{"compound": "ZnGa2TeSe3", "space_group": "P1", "method": "r²SCAN+rVV10", "Zn a-axis RMS displacement at 298 K [Å]": 0.114, "rms displacement u_rms of Zn along [010] at T = 298 K [Å]": 0.112, "rms vibrational amplitude of zinc in the c direction at 298 K [Å]": 0.114, "Ga a-axis RMS displacement at 298 K [Å]": 0.105, "rms displacement u_rms of Ga along [010] at T = 298 K [Å]": 0.106, "rms vibrational amplitude of gallium in the c direction at 298 K [Å]": 0.100}
{"compound": "orthorhombic basic lanthanum carbonate", "space_group": "P2_12_12_1", "method": "r²SCAN", "C a-axis RMS displacement at 298 K [Å]": 0.074, "rms displacement u_rms of C along [010] at T = 298 K [Å]": 0.090, "rms vibrational amplitude of carbon in the c direction at 298 K [Å]": 0.092, "O a-axis RMS displacement at 298 K [Å]": 0.105, "rms displacement u_rms of O along [010] at T = 298 K [Å]": 0.114, "rms vibrational amplitude of oxygen in the c direction at 298 K [Å]": 0.107}
{"compound": "GaAlP2", "space_group": "P-4m2", "method": "r²SCAN", "rms vibrational amplitude of gallium in the c direction at 298 K [Å]": 0.084, "rms displacement of Ga perpendicular to c at 298 K [Å]": 0.083, "rms vibrational amplitude of aluminum in the c direction at 298 K [Å]": 0.082, "rms displacement of Al perpendicular to c at 298 K [Å]": 0.083, "rms vibrational amplitude of phosphorus in the c direction at 298 K [Å]": 0.078, "rms displacement of P perpendicular to c at 298 K [Å]": 0.078}
{"compound": "Li3VO4·6H2O", "space_group": "R3", "method": "r²SCAN", "rms vibrational amplitude of lithium in the c direction at 298 K [Å]": 0.140, "rms displacement of Li perpendicular to c at 298 K [Å]": 0.143, "rms vibrational amplitude of vanadium in the c direction at 298 K [Å]": 0.108, "rms displacement of V perpendicular to c at 298 K [Å]": 0.104, "rms vibrational amplitude of oxygen in the c direction at 298 K [Å]": 0.137, "rms displacement of O perpendicular to c at 298 K [Å]": 0.135}
{"compound": "CrO(SeO4)", "space_group": "P-1", "method": "r²SCAN", "O a-axis RMS displacement at 298 K [Å]": 0.099, "rms displacement u_rms of O along [010] at T = 298 K [Å]": 0.099, "rms vibrational amplitude of oxygen in the c direction at 298 K [Å]": 0.099}
{"compound": "NiIn2Se4", "space_group": "P1", "method": "r²SCAN+rVV10", "Se a-axis RMS displacement at 298 K [Å]": 0.119, "rms displacement u_rms of Se along [010] at T = 298 K [Å]": 0.115, "rms vibrational amplitude of selenium in the c direction at 298 K [Å]": 0.116}
{"compound": "Cu2CrSe4", "space_group": "I-42m", "method": "r²SCAN+rVV10", "rms vibrational amplitude of copper in the c direction at 298 K [Å]": 0.143, "rms displacement of Cu perpendicular to c at 298 K [Å]": 0.109, "rms vibrational amplitude of chromium in the c direction at 298 K [Å]": 0.102, "rms displacement of Cr perpendicular to c at 298 K [Å]": 0.084, "rms vibrational amplitude of selenium in the c direction at 298 K [Å]": 0.124, "rms displacement of Se perpendicular to c at 298 K [Å]": 0.111}
{"compound": "AgCuHgSiS4", "space_group": "I-4", "method": "r²SCAN", "rms vibrational amplitude of silicon in the c direction at 298 K [Å]": 0.093, "rms displacement of Si perpendicular to c at 298 K [Å]": 0.090, "rms vibrational amplitude of sulfur in the c direction at 298 K [Å]": 0.110, "rms displacement of S perpendicular to c at 298 K [Å]": 0.109}